DFT results

* m-ZrO2, Se_O center, charge -1, spin 1/2, on the O site with 3 Zr at a mean 2.09 Å, about C1 symmetry, nucleus: Zr with 6 O at 2.14 to 2.27 Å and 1 Se at 2.49 Å, with the most spin: PBEsol on HSE06 geometries (remark: not checked against measurements) ⁹¹Zr quadrupole coupling constant CQ -24.9 MHz
* HfZrO4 (space group Pc), (W_Hf–Vac_Hf) defect complex, polar orthorhombic phase, Hf and Zr in alternate (001) planes, charge -1, spin 1/2, about C1 symmetry, nucleus: Zr with 7 O at 2.03 to 2.30 Å, 4.17 Å from the atom with the most spin: DD-PBE0 on HSE06 geometries (remark: this charge is never the stable one) ⁹¹Zr quadrupole coupling constant CQ 22.6 MHz, spin-up minus spin-down electron count in the atom's Voronoi cell 0.007 electrons